First-principles data

Task: estimate the HSE06 on r2SCAN geometries result for a Zn atom (bonded to 4 O; 3.18 Å from the defect) at an O vacancy holding one H (charge +1; as H on metal; the missing O was bonded to 2 In, 1 Ga and 1 Zn; nearest metals In at 2.0 Å, Zn at 2.1 Å, Ga at 2.2 Å, In at 2.8 Å and Zn at 3.2 Å) in amorphous InGaZnO4 (remark: such values missed their lab check; a learned potential made the glass; the sign means little, as η is near 1).
Answer: ⁶⁷Zn NMR quadrupolar coupling parameter C_Q 22.0 MHz